Computed values

PBEsol ΔSCF on r²SCAN geometries gives a Li interstitial defect paired with Lu substituting for Hf in monoclinic HfO<sub>2</sub> (charge 0, atom: Li with 5 O at 1.81 to 2.19 Å, 2 Hf at 2.44 to 2.83 Å and 1 Lu at 2.59 Å, part of the defect) (remark: such values missed their lab check, which had only other elements) a Li 1s XPS chemical shift vs. Li on the Hf site (q = -3) of 0.85 eV.
PBEsol ΔSCF on r²SCAN geometries predicts that a vacant O site paired with Li substituting for Ga in β-Ga<sub>2</sub>O<sub>3</sub> (C2/m) (charge -2, on the O site with 3 Ga at 1.84 to 1.94 Å and the Ga site with 6 O at 1.94 to 2.07 Å, atom: Li with 5 O at 1.95 to 2.22 Å, part of the defect) (remark: such values missed their lab check, which had only other elements) has a Li 1s XPS chemical shift vs. Li on the Ga site (q = -2) of 0.30 eV.
r²SCAN ΔSCF predicts that a H interstitial defect paired with Li substituting for Ga in GaN (charge -1, atom: Li with 1 H at 1.81 Å, 3 N at 1.92 Å and 3 Ga at 2.66 Å, part of the defect) (remark: such values missed their lab check, which had only other elements) has a Li 1s XPS chemical shift vs. Li on the Ga site (q = -2) of 0.99 eV, an initial-state Li 1s binding-energy shift with respect to the Li_Ga defect with charge -2 of 1.14 eV and a core-hole screening contribution to the Li 1s binding-energy shift with respect to substitutional Li_Ga with charge -2 of -0.15 eV.
HSE06 ΔSCF on r²SCAN geometries predicts that Ge on Al's site next to Li on Al's site in wurtzite AlN (P63mc) (charge -1, atom: Li with 4 N at 2.01 to 2.06 Å, part of the defect) (remark: such values missed their lab check, which had only other elements) has a Li 1s XPS chemical shift vs. Li on the Al site (q = -2) of 0.56 eV.